DFT results

NbS₂ (#164) by r²SCAN+rVV10 -> density of states within about 0.2 eV of the Fermi level 0.520 states/eV per atom, mean Fermi velocity 5.034 10⁵ m/s
LiInO2 (R-3m) by DFT (PBEsol) -> density 5.866 g/cm³, mean distance to the nearest neighbour 2.205 Å, lattice constant a 3.175 Å, lattice constant c 14.95 Å, mean distance from the In site to its 6 nearest neighbours 2.194 Å
AgPt (#123) by PW91+SOC -> density of states within about 0.2 eV of the Fermi level 0.636 states/eV per atom
L11 CuNi, -1.6% [1-100] uniaxial strain by DFT-LDA -> mean Fermi velocity 3.736 10⁵ m/s, energy relative to the unstrained cell 2.564 meV/atom
Sb6TeSe5 (P3m1) by optB88-vdW -> formation energy -0.20 eV per atom
Sc2InAlN4 (P2/m), -3% biaxial strain in the (010) plane by PET-OMAD-S (machine-learned potential) -> volume 10.4 Å³ per atom
cubic perovskite VCaO₃, at p = 6 GPa by DFT (PBE) -> density of states within about 0.2 eV of the Fermi level 0.309 states/eV per atom, spin polarisation near the Fermi level 14.27 %
RbNbNCl (P-6m2) by MACE-MPA-0 (machine-learned potential) (remark: without LO-TO splitting) -> highest zone-center phonon frequency 582 cm⁻¹
Zr6Al2CO (C2/m), +2.4% biaxial strain in the (001) plane, other dimensions held by DFT (PBEsol) -> mean distance to the nearest neighbour 2.421 Å, shortest distance from C to its first shell of neighbours 2.284 Å, longest distance from C to its first shell of neighbours 2.309 Å
HgZnTe2 (P-4m2), -3% uniaxial strain along [001] by PET-OMat-S (machine-learned potential) -> energy relative to the unstrained cell 2.396 meV/atom, uniaxial stress, positive in tension -0.762 GPa
Ge3Si3N8 (P-6) by DFT (PBE) (remark: doubtful) -> hole mass (harmonic mean over directions) 4.444 m_e
ZnMg₃Si₄N₈ (#1) by PBE+D3(BJ) -> calculated smallest direct gap 4.247 eV